Calculated properties

- Mg diffusion along the coincidence-site-lattice interface between Cu(111) and Ta-terminated WC-structured TaN(0001), matched at 4:3 surface cells, rotated by 30°, TaN strained by -0.6% and -0.6%: r2SCAN (remark: this method missed its lab check; an idealized interface) energy of the substitutional Mg above the most stable state of Mg there 0.00 eV, energy of the pair of substitutional Mg and a vacancy on Cu sites above the most stable state of Mg there 0.29 eV